DFT results

compound & system & method & remark & segregation energy ΔE_seg from the energetically preferred site in bulk NiAl (negative = attractive) [eV] \\
\hline
O (interstitial) at a grain boundary in NiAl (CsCl prototype, asymmetric Σ75, (3 -4 0)/(2 -11 10), 52.2°) & site ranked 100 of 141 from the most stable by a learned potential, 0.81 solute atoms per nm² & DFT-r2SCAN & not checked against measurements; may depend on the cell's size & -0.34 \\